Simulation summary

SrCuNiP2 (space group I-4m2, tetragonal), (100) facet, 10.0 Å film by r2SCAN → γ_surf 1.1 J m-2
InAlPSb (space group P3m1), (11-20) surface, 4.2 Å film by r2SCAN+D3(BJ)+SOC (remark: doubtful: it includes the strain energy of another functional's geometry) → γ_surf 0.5 J m-2
Pb3SnS3Se (space group R3m, rhombohedral), (11-20) facet, 4.2 Å film by PBEsol → γ_surf 0.2 J m-2
LiZrRhPb (space group F-43m), (110) surface, 13.7 Å film by LDA (remark: doubtful: it includes the strain energy of another functional's geometry) → γ_surf 1.7 J m-2
MgV4GaC2 (space group P-6m2, hexagonal), (11-20) facet, 4.4 Å film by HSE06 (remark: doubtful: it includes the strain energy of another functional's geometry) → γ_surf 2.4 J m-2
CaHfO3 (space group R-3, rhombohedral), (10-11) facet, 9.1 Å film by r2SCAN → γ_surf 1.4 J m-2
Tb2Fe2CSi2 (space group C2/m, monoclinic), (010) facet, 7.8 Å film by MACE-MPA-0 (machine-learned potential) → γ_surf 1.8 J m-2
Hf3NbAl2C2 (space group P3m1, trigonal), (11-20) facet, 6.4 Å film by r2SCAN → γ_surf 2.4 J m-2
Cu2CdSiS2Se2 (space group Fmm2), (110) surface, 11.1 Å film by r2SCAN → γ_surf 0.6 J m-2
V3AsN (space group Cmcm, orthorhombic), (110) facet, 5.9 Å film by r2SCAN+D3(BJ)-ATM → γ_surf 2.2 J m-2
MoNi4 (space group I4/m, tetragonal), (100) facet, 11.3 Å film by OFR2 (remark: doubtful: it includes the strain energy of another functional's geometry) → γ_surf 3.0 J m-2
BaNi2Si (space group Pmmn, orthorhombic), (100) facet, 4.0 Å film by PBEsol → γ_surf 1.2 J m-2